Computed values

tetragonal Rh4RuZr5 [P4/mmm, No. 123]
functional: r2SCAN
⟨V_Bader⟩(Zr): 13.5 Å^3
⟨V_Bader⟩(Ru): 21.8 Å^3
⟨V_Bader⟩(Rh): 21.7 Å^3

hexagonal BiHf2P [P63/mmc, No. 194]
functional: r2SCAN
⟨V_Bader⟩(Hf): 14.8 Å^3
⟨V_Bader⟩(Bi): 32.1 Å^3
⟨V_Bader⟩(P): 23.4 Å^3

rhombohedral Al2Mg15Sr2 [R-3m, No. 166]
functional: r2SCAN
⟨V_Bader⟩(Sr): 23.4 Å^3
⟨V_Bader⟩(Mg): 14.9 Å^3
⟨V_Bader⟩(Al): 39.3 Å^3

orthorhombic BiSn2Ba [Cmcm, No. 63]
functional: r2SCAN+rVV10
⟨V_Bader⟩(Ba): 27.0 Å^3
⟨V_Bader⟩(Sn): 33.4 Å^3
⟨V_Bader⟩(Bi): 37.1 Å^3

orthorhombic ZnPdIr2Mg2Y3 [Amm2, No. 38]
functional: r2SCAN
⟨V_Bader⟩(Y): 15.6 Å^3
⟨V_Bader⟩(Mg): 7.1 Å^3
⟨V_Bader⟩(Ir): 34.7 Å^3
⟨V_Bader⟩(Pd): 33.5 Å^3
⟨V_Bader⟩(Zn): 17.4 Å^3

hexagonal In5RhY3 [P-62m, No. 189]
functional: r2SCAN
⟨V_Bader⟩(Y): 17.5 Å^3
⟨V_Bader⟩(Rh): 24.6 Å^3
⟨V_Bader⟩(In): 27.7 Å^3

MgPd3P2 [C2/m]
functional: r2SCAN
⟨V_Bader⟩(Mg): 6.4 Å^3
⟨V_Bader⟩(Pd): 17.7 Å^3
⟨V_Bader⟩(P): 17.4 Å^3

cubic SnZnIrRh [F-43m, No. 216]
functional: r2SCAN
⟨V_Bader⟩(Rh): 16.5 Å^3
⟨V_Bader⟩(Ir): 19.4 Å^3
⟨V_Bader⟩(Zn): 10.5 Å^3
⟨V_Bader⟩(Sn): 14.0 Å^3

cubic CsC10 [Im-3, No. 204]
functional: r2SCAN
⟨V_Bader⟩(Cs): 36.6 Å^3
⟨V_Bader⟩(C): 10.0 Å^3

hexagonal SnZnLa [P63/mmc, No. 194]
functional: r2SCAN
⟨V_Bader⟩(La): 25.1 Å^3
⟨V_Bader⟩(Zn): 21.4 Å^3
⟨V_Bader⟩(Sn): 32.6 Å^3

triclinic C15H13FO2 [P-1, No. 2]
functional: r2SCAN+rVV10
⟨V_Bader⟩(C): 9.9 Å^3
⟨V_Bader⟩(H): 6.1 Å^3
⟨V_Bader⟩(O): 16.4 Å^3
⟨V_Bader⟩(F): 14.7 Å^3

trigonal Ga2CuRbBr8 [P-3, No. 147]
functional: r2SCAN+rVV10
⟨V_Bader⟩(Rb): 29.9 Å^3
⟨V_Bader⟩(Cu): 13.1 Å^3
⟨V_Bader⟩(Ga): 12.9 Å^3
⟨V_Bader⟩(Br): 35.3 Å^3

orthorhombic IrScH3 [Cmcm, No. 63]
functional: r2SCAN
⟨V_Bader⟩(Sc): 9.8 Å^3
⟨V_Bader⟩(Ir): 19.7 Å^3
⟨V_Bader⟩(H): 4.9 Å^3

rhombohedral Au2PdNiBa6 [R3, No. 146]
functional: r2SCAN
⟨V_Bader⟩(Ba): 38.4 Å^3
⟨V_Bader⟩(Ni): 41.1 Å^3
⟨V_Bader⟩(Pd): 45.0 Å^3
⟨V_Bader⟩(Au): 48.5 Å^3

monoclinic Ga2CuZr2 [C2/m, No. 12]
functional: r2SCAN
⟨V_Bader⟩(Zr): 16.1 Å^3
⟨V_Bader⟩(Cu): 16.1 Å^3
⟨V_Bader⟩(Ga): 19.6 Å^3

rhombohedral Pb2LiNaBr6 [R3, No. 146]
functional: r2SCAN+rVV10
⟨V_Bader⟩(Na): 9.2 Å^3
⟨V_Bader⟩(Li): 4.0 Å^3
⟨V_Bader⟩(Pb): 26.2 Å^3
⟨V_Bader⟩(Br): 39.6 Å^3

monoclinic CrCeBaN4 [P21/m, No. 11]
functional: r2SCAN
⟨V_Bader⟩(Ba): 26.0 Å^3
⟨V_Bader⟩(Ce): 16.7 Å^3
⟨V_Bader⟩(Cr): 7.4 Å^3
⟨V_Bader⟩(N): 16.4 Å^3

Cu2Au8Al [C2/m]
functional: r2SCAN
⟨V_Bader⟩(Cu): 11.2 Å^3
⟨V_Bader⟩(Au): 18.6 Å^3
⟨V_Bader⟩(Al): 7.5 Å^3

hexagonal Zr2N2Se [P63/mmc, No. 194]
functional: r2SCAN
⟨V_Bader⟩(Zr): 11.5 Å^3
⟨V_Bader⟩(N): 13.7 Å^3
⟨V_Bader⟩(Se): 26.2 Å^3

orthorhombic NbZrAs [Pmmn, No. 59]
functional: r2SCAN
⟨V_Bader⟩(Zr): 15.9 Å^3
⟨V_Bader⟩(Nb): 16.2 Å^3
⟨V_Bader⟩(As): 23.0 Å^3

trigonal U2CaBa3O9 [P-3m1, No. 164]
functional: r2SCAN+U
⟨V_Bader⟩(Ba): 25.0 Å^3
⟨V_Bader⟩(Ca): 10.9 Å^3
⟨V_Bader⟩(U): 14.8 Å^3
⟨V_Bader⟩(O): 15.2 Å^3

rhombohedral Y3Li4SbS8 [R-3m, No. 166]
functional: r2SCAN
⟨V_Bader⟩(Li): 4.0 Å^3
⟨V_Bader⟩(Y): 14.2 Å^3
⟨V_Bader⟩(Sb): 19.2 Å^3
⟨V_Bader⟩(S): 31.2 Å^3

monoclinic NiCoHf4As2 [Pm, No. 6]
functional: r2SCAN
⟨V_Bader⟩(Hf): 14.5 Å^3
⟨V_Bader⟩(Co): 17.8 Å^3
⟨V_Bader⟩(Ni): 17.8 Å^3
⟨V_Bader⟩(As): 21.5 Å^3

rhombohedral GaY8As3Se4 [R-3m, No. 166]
functional: r2SCAN
⟨V_Bader⟩(Y): 16.1 Å^3
⟨V_Bader⟩(Ga): 33.6 Å^3
⟨V_Bader⟩(As): 33.4 Å^3
⟨V_Bader⟩(Se): 33.0 Å^3